At the DFT-r2SCAN level, a near-interface V_O for SiO₂ on polar 4H-SiC faces, model 3 (0.6 Å into the amorphous SiO2 from interface 1, the Si face, (0001), of 4H-SiC against SiO2, total charge 0, reaction: Si-Si + H2 → Si-H + H-Si) (remark: one path at one site in one model; not checked against measurements) shows an IS energy referenced to the separated reactants, neutral site and gas-phase H₂ of -0.04 eV, a relative energy of the transition state (zero: separated neutral site and H₂ gas molecule) of 2.59 eV and a relative energy of the final state (zero: separated neutral site and H₂ gas molecule) of 1.30 eV.